DFT results

K3Cr11S18 in C2/m, at 300 K by DFT (r2SCAN) -> size of cubic forces relative to harmonic forces in per cent for classical thermal motion 16, percentage share of four-phonon interactions in the scattering of heat-conducting phonons 13, percentage contribution of tunneling to thermal conductivity 6
Zr-Ni-Sn compound ZrNi<sub>4</sub>Sn in #216 by DFT (r2SCAN) -> average Zr vibrational frequency ω<sub>av</sub> 148 cm^-1, average Ni vibrational frequency ω<sub>av</sub> 185 cm^-1, average Sn vibrational frequency ω<sub>av</sub> 122 cm^-1